First-principles data

an N dangling bond (backed by two Ga and one Al) near the interface of Si3N4 on the polar faces of Al0.25Ga0.75N, 0.9 Å into the Al0.25Ga0.75N from interface 2, the N face, (000-1), of Al0.25Ga0.75N against Si3N4, total charge +1, reaction: N-H + H on an anion → bare N + H2 | r2SCAN meta-GGA (remark: one path at one site in one model; not checked against measurements) | initial-state energy relative to an isolated neutral dangling bond, gas-phase H2 and a hole at the valence-band maximum of Al0.25Ga0.75N: -5.41 eV